Simulation summary

formula & symmetry & functional & N–H nearest-neighbor distance [Å] & H–C nearest-neighbor distance [Å] & shortest C–C bond length [Å] & N–C nearest-neighbor distance [Å] & C–S nearest-neighbor distance [Å] & H–Cl nearest-neighbor distance [Å] \\
\hline
C$_{24}$H$_{18}$Cl$_2$N$_2$PdS$_2$ & P$\bar{1}$, no. 2 & r2SCAN+rVV10 & 1.02 & 1.08 & 1.38 & 1.38 & 1.75 & 2.31 \\